First-principles data

According to r2SCAN meta-GGA, SrCdAlF7 (P2/c) has a density of 4.78 g/cm³, an energy above competing phases of 11 meV/atom and a cohesive energy of 4.84 eV/atom.
According to r2SCAN meta-GGA, Mg4V4Cr5Cu4Zn3Sn4 (C2/m) has a density of 6.44 g/cm³, a cohesive energy of 3.20 eV/atom and a states at Fermi level of 0.315 per eV per atom.
According to r2SCAN meta-GGA, PdLi23Te12 (Pmm2, orthorhombic) has a density of 3.63 g/cm³, an energy above competing phases of 31 meV/atom, a cohesive energy of 3.01 eV/atom and a states at Fermi level of 0.12 per eV per atom.
According to r²SCAN+U, Fe3O4 (R-3, rhombohedral) has a density of 3.95 g/cm³ and an energy above competing phases of 78 meV/atom. In the lab, Fe3O4 (magnetite, Fd-3m) shows a density of 5.2 g/cm³ (synthetic).
According to r²SCAN+rVV10, BiNa2KO4 (P2/c, monoclinic) has a density of 5.01 g/cm³, an energy above competing phases of 39 meV/atom and a cohesive energy of 3.64 eV/atom.
At the r2SCAN meta-GGA level, Sr5GeP2 (P21/c, monoclinic) shows a density of 3.68 g/cm³, an energy above competing phases of 3 meV/atom and a cohesive energy of 3.48 eV/atom.
At the r2SCAN meta-GGA level, VInNdN3 (Imm2, orthorhombic) shows a density of 6.89 g/cm³, an energy above competing phases of 117 meV/atom and a states at Fermi level of 0.20 per eV per atom.
At the r2SCAN meta-GGA level, MnTaSi2 (P21, monoclinic) shows a density of 8.39 g/cm³, an energy above competing phases of 191 meV/atom, a cohesive energy of 5.41 eV/atom and a states at Fermi level of 0.33 per eV per atom.
At the r²SCAN+rVV10 level, CoGaTaS5 (P-3m1) shows a density of 5.31 g/cm³, an energy above competing phases of 97 meV/atom, a cohesive energy of 4.75 eV/atom and a states at Fermi level of 0.54 per eV per atom.
According to r2SCAN meta-GGA, Zr2SiN4 (Pmna) has a density of 5.13 g/cm³, an energy above competing phases of 124 meV/atom, a cohesive energy of 6.54 eV/atom and a states at Fermi level of 0.17 per eV per atom.
At the r2SCAN meta-GGA level, Co3La4GeC3 (Pm-3n, cubic) shows a density of 6.62 g/cm³, an energy above competing phases of 68 meV/atom, a cohesive energy of 5.47 eV/atom and a states at Fermi level of 0.56 per eV per atom.
At the r2SCAN meta-GGA level, Cs5Se2I (I4/mcm, tetragonal) shows a density of 4.06 g/cm³, an energy above competing phases of 30 meV/atom and a cohesive energy of 2.59 eV/atom.
At the r2SCAN meta-GGA level, CuAl3O6 (Pna21) shows a density of 4.31 g/cm³, an energy above competing phases of 86 meV/atom and a cohesive energy of 5.72 eV/atom.
According to r2SCAN meta-GGA, MoMn3N4 (C2/m, monoclinic) has a density of 6.86 g/cm³, an energy above competing phases of 3 meV/atom, a cohesive energy of 4.92 eV/atom and a states at Fermi level of 0.15 per eV per atom.
According to r2SCAN meta-GGA, Cr3La (Cmcm, orthorhombic) has a density of 6.00 g/cm³, an energy above competing phases of 57 meV/atom, a cohesive energy of 3.54 eV/atom and a states at Fermi level of 0.46 per eV per atom.
At the r²SCAN+rVV10 level, ErH6B (Ibam, orthorhombic) shows a density of 4.56 g/cm³ and an energy above competing phases of 42 meV/atom.